According to GGA-PBE, tetragonal Hf10VSb5 (#97) has a mean atomic volume of 21.3 Å³ per atom.
At the GGA-PBEsol level, monoclinic MgZn2O3 (#8) (keeping the CdZn2O3 lattice) (remark: doubtful) shows a direction-averaged hole mass mh (harmonic mean) of 0.638 m_0.
According to GGA-PBE, tetragonal perovskite PbTiO3 (-2.4% biaxial strain parallel to (110)) (remark: doubtful) has a me* of 0.87 m_0.
At the GGA-PBE level, rhombohedral Pb2ZrNbO6 (#160) shows a formation energy of -2.23 eV atom⁻¹.